monoclinic Fe3Ni2(110) slab in C2/m, 7.5 Å film / PBEsol / work function: 4.49 eV
SnGeSe2S2, two-dimensional structure / HSE06@PBE / calculated band gap: 1.04 eV
monoclinic ordered Hf0.75Zr0.25N in Cm, neutral Hf-on-Zr antisite defect, 40-atom cell, from the pure elements / r²SCAN (remark: doubtful: it includes the strain energy of another functional's geometry) / formation energy: 0.10 eV
rhombohedral ordered Sc0.8In0.2N in R-3m / PBE / lattice constant a: 3.227 Å / lattice constant c: 39.24 Å
HfTiN2Cl2 in Pmm2, sheet, 2 layers / GLLB-SC / calculated band gap: 1.32 eV
Pd3P in Pnma, (010) surface, 11.1 Å film / PBEsol / surface energy: 1.49 J/m2
rhombohedral ScZnGaO4 in R3m / PBEsol / volume: 11.6 Å³/atom
hexagonal TiP(11-20) slab in P63/mmc, 6.9 Å film / LDA / work function: 4.62 eV
tetragonal Al3BN4 in P-42m, neutral vacancy on the Al sublattice (site 2 of 2), under +2.4% of biaxial strain in the (001) plane, 32-atom cell / PBEsol / calculated widest gap near the Fermi level: 2.334 eV / calculated gap between filled and empty levels: 0.386 eV
Sn2SSeTe2 in P3m1, I substituting for Te (site 2 of 2), 1 in 8 / LDA / density of states within about 0.4 eV of the Fermi level: 0.366 states/eV per atom
monoclinic ordered W0.8Mo0.2 in C2/m, Mn substituting for W (next to 8 W), 1 in 28 / PBEsol / lattice constant a: 3.143 Å / lattice constant b: 22.22 Å / lattice constant c: 2.721 Å / mean distance from the doped site to its 8 nearest neighbours: 2.708 Å / change in volume per atom: -0.681 %
Ni2GeSi in P21, (100) surface, 4.5 Å film / LDA / work function: 4.85 eV
HfGa2-type TiAl2(001) slab, 12.1 Å film / PBEsol / mean distance to the nearest neighbour: 2.712 Å / distance between the film's outermost nuclei: 10.25 Å / shortest distance between two atoms: 2.674 Å
rhombohedral CdB2ZrO6 in R-3, Si substituting for B, 1 in 8 / PBE / net spin moment of the cell: 1 μB / largest spin moment on one atom: 0.228 μB
BiTaN2S in P-6m2, neutral Bi vacancy, 30-atom cell / r²SCAN / density of states within about 0.4 eV of the Fermi level: 0.295 states/eV per atom
trigonal ordered Hf0.5Zr0.5N in P-3m1 / rev-vdW-DF2 / density of states within about 0.4 eV of the Fermi level: 0.314 states/eV per atom